BaMgS₂O₈ (space group R3̄) was studied in r²SCAN, where its elastic constant (C15) equals 0.9 GPa.

C₄H₅ON₂Br (space group P1̄) was studied in r2SCAN+rVV10, where its mean Bader charge (C) equals 0.41 e, its mean Bader charge (H) equals 0.22 e, its mean Bader charge (O) equals -0.80 e, its mean Bader charge (N) equals -0.97 e and its mean Bader charge (Br) equals -0.01 e.

Within r²SCAN, Sr₅Ge₃ (space group I4/mcm) is found to have an interband ε2 (0.5 eV) of 3.6, an interband ε2 (0.75 eV) of 6.2, an interband ε2 (1 eV) of 6.6, an interband ε2 (1.25 eV) of 7.5, an interband ε2 (1.5 eV) of 11 and an interband ε2 (2 eV) of 12.

Within r²SCAN, Ag₃Mg₆La₂ (space group P6̄2m) is found to have a mean Bader charge (La) of 1.41 e and a mean Bader charge (Ag) of -2.56 e.

Within r2SCAN+U, RuFeBa₄O₈ (space group Cmmm) is found to have a log moment slope with log volume of 0.11 and a hydrostatic bulk modulus of 108 GPa.

Bi₂Ca₂Sr₂O (space group I4/mmm) was studied in r2SCAN+rVV10, where its formation energy equals -1.80 eV per atom.

Within r²SCAN, AuMoZr₂ (space group P4/mmm) (remark: metallic, and in good metals electrons carry most of the heat) is found to have an electronic thermal conductivity by Wiedemann Franz at 300 K of 26 W/(m K), a bulk over shear modulus of 3.63, a longitudinal sound speed of 4.44 km/s, a transverse sound speed of 1.99 km/s, a mean sound speed of 2.25 km/s, a Debye temperature of 250 K and a minimum lattice thermal conductivity of 0.65 W/(m K).

Within r2SCAN+rVV10, BiSbCl (space group C2/m) is found to have an electron mass (along b) of 0.19 m_e, an electron mass (at 4° from [10−1]) of 0.21 m_e and an electron mass (at 14° from [101]) of 0.50 m_e.

Within r2SCAN+rVV10, ScLa₃S₆ (space group R3̄) is found to have a nearest neighbours (Sc–S) of 2.57 Å and a nearest neighbours (La–S) of 2.85 Å.

Au₂HfMg (space group Fm3̄m) was studied in r²SCAN (remark: metallic, and in good metals electrons carry most of the heat), where its bulk over shear modulus equals 3.58, its longitudinal sound speed equals 3.70 km/s, its transverse sound speed equals 1.67 km/s, its mean sound speed equals 1.88 km/s, its Debye temperature equals 213 K and its minimum lattice thermal conductivity equals 0.56 W/(m K).

Pa₃TlRb₂Se₈ (space group Cm) was studied in r2SCAN+rVV10, where its states at Fermi level with spin-orbit coupling equals 0.37 per eV per atom.

Within r2SCAN+rVV10, AlPdBa₂ (space group R3m) is found to have an electrons per atom (filled shells, Ba 5p) of 6.0, a band centre from the Fermi level (filled shells, Ba 5p) of -14.25 eV, an electrons per atom (filled shells, Pd 4d) of 9.5, a band centre from the Fermi level (filled shells, Pd 4d) of -3.23 eV, an electrons per atom (filled shells, Al 3p) of 2.6 and a band centre from the Fermi level (filled shells, Al 3p) of -1.87 eV.

Gd₃ONTe₂ (space group Pnma) was studied in r²SCAN, where its electron density of states mass equals 3.6 m_e, its effective density of conduction states at 300 K equals 1.7e+20 per cm³, its distance to the next conduction band of its spin equals 0.00 eV, its hole mass equals 0.48 m_e, its hole density of states mass equals 1.4 m_e and its effective density of valence states at 300 K equals 4e+19 per cm³.

SnNb₄GeC₂ (space group P6̄m2) was studied in r²SCAN (remark: metallic, and in good metals electrons carry most of the heat), where its bulk over shear modulus equals 2.14, its longitudinal sound speed equals 6.09 km/s, its transverse sound speed equals 3.27 km/s, its mean sound speed equals 3.65 km/s, its Debye temperature equals 439 K and its minimum lattice thermal conductivity equals 1.1 W/(m K).

Within r²SCAN, Zr3Co3Zn (space group Cmcm) is found to have a width of hyperbolic range of 0.00 eV and a mean interband ε2 from 800 to 2500 nm of 46.

FrH₂AsO₄ (space group Fdd2) was studied in r2SCAN+SOC, where its valence spin splitting equals 7 meV, its valence spin splitting coefficient α equals 0.08 eV Å and its conduction spin splitting equals 0.00 meV.